Simulation summary

A-La₂O₃, complex formed by Al substituting for La and a H interstitial (Al_La–Hᵢ), charge +1, C1 but nearly Cs symmetry, local vibrational mode: the 2nd highest of 7, a bend or wag of H across its bond to O; DFT (r2SCAN); fraction of the mode's kinetic energy localized on the defect's H atom: 0.95; modal KE fraction (O neighbour, 0.97 Å from defect H): 0.02; vibration angle of the defect's H atom with respect to the c-axis: 45 °